First-principles data

crystal & symmetry & theory & calculated SOC-corrected minimum direct gap [eV] \\
\hline
K$_{3}$VTe$_{2}$Se$_{2}$ & Fmm2 & r²SCAN+rVV10 & 0.84 \\
Ba$_{2}$CaPbF$_{8}$ & I4/mmm & r²SCAN & 5.33 \\
CsPbHgBr$_{5}$ & C2/c & r²SCAN+rVV10 & 2.11 \\
Cs$_{3}$ReH$_{8}$ & I$\bar{4}$2m & r²SCAN & 2.23 \\
CsSb2 & C2/m & r²SCAN+rVV10 & 0.38 \\
CsTl$_{2}$YF$_{6}$ & R$\bar{3}$ & r²SCAN & 4.94 \\
Pb$_{3}$GeO$_{5}$ & P2$_{1}$ & r²SCAN & 2.68 \\
RaSnS2 & P21/c & r²SCAN+rVV10 & 2.18 \\